formula; symmetry; functional; density of states within about 0.2 eV of the Fermi level [states/eV per atom]; spin polarisation near the Fermi level [%]; largest spin moment on one atom [μB]
NaFe₂As₂; I4/mmm; LDA; 0.787; -28.76; 1.602